DFT results

[r2SCAN] Ba2 Pt3 Sr2 (C2/m): 5p orbital population per Ba atom (occupied states) = 6.0, occupied Ba 5p band center relative to the Fermi level = -13.68 eV, 5d orbital population per Pt atom (occupied states) = 9.5, occupied Pt 5d band center relative to the Fermi level = -2.58 eV
[r2SCAN+rVV10] Ag1 B1 Se2 (P-1): elastic constant C45 = 0.0 GPa, elastic constant C46 = 0.7 GPa, elastic constant C56 = 1.2 GPa
[r2SCAN] Bi1 Ni1 Te1 (Pmn21): optical absorption per unit volume of a small spherical particle in water between 400 and 700 nm = 13 μm²/μm³, optical absorption per unit volume of a small spherical particle in water between 700 and 1350 nm = 4.3 μm²/μm³
[r2SCAN] Ba2 Mg1 O6 Pu1 (Fm-3m): E_f = -3.04 eV per atom [expt.: formation enthalpy = -2995.8 kJ/mol, or -3.1049 eV/atom (single crystal, 298.15 K)]
[r2SCAN] La12 Pt5 Ru2 (C2/m): μ_0M_s = 0.012 T, spin polarization at EF = 11 %
[r2SCAN+rVV10] Au2 Sb1 Te2 (P-3m1): modulus of rigidity = 7.3 GPa, Young's modulus = 20.6 GPa, Poisson's ratio σ = 0.41, volumetric mass density = 10.1 g/cm³, B = 32.9 GPa, elastic anisotropy (universal index) = 7.8
[r2SCAN] Ho2Ge2O7 pyrogermanate (remark: 4f levels left out): energy above the convex hull = 12 meV/atom, volumetric mass density = 6.87 g/cm³
[r2SCAN+rVV10] La8 N1 S3 Se4 (R-3m): interband imaginary permittivity ε″ at 0.5 eV = 71, interband imaginary permittivity ε″ at 0.75 eV = 46, interband imaginary permittivity ε″ at 1 eV = 24, interband imaginary permittivity ε″ at 1.25 eV = 10, interband imaginary permittivity ε″ at 1.5 eV = 5.1, interband imaginary permittivity ε″ at 2 eV = 2.1